formula, symmetry, system, method, remark, surface energy [J/m2]
hexagonal WSi2, P6222, "(0001) surface, 4.4 Å film", PET-OMat-S (machine-learned potential), -, 1.91
CrSi2-type TaGe2(0001) surface, -, 11.4 Å slab, vdW-DF-cx, doubtful: it includes the strain energy of another functional's geometry, 2.15
hafnium zirconium oxide HfZrO4, "Pmmn, no. 59", "(010) facet, 7.1 Å slab", DFT-PBEsol, -, 1.15
InGaNAs, P3m1, "(11-20) surface, 7.6 Å film", DFT (LDA), doubtful: it includes the strain energy of another functional's geometry, 0.63
GeSiO4(110) surface, "I41md, no. 109", 6.5 Å slab, MACE-MPA-0+D3(BJ) (machine-learned potential), -, 1.37
Co2GeSi(100) surface, "P21, no. 4", 8.9 Å slab, PET-OMat-S (machine-learned potential), -, 1.41
Ta2NbIr intermetallic, "Fm-3m, no. 225", "(110) facet, 9.0 Å slab", WC, doubtful: it includes the strain energy of another functional's geometry, 2.74
MoAl5 intermetallic, "P6322, no. 182", "(10-10) facet, 4.3 Å slab", DFT-PBEsol, doubtful: it includes the strain energy of another functional's geometry, 2.03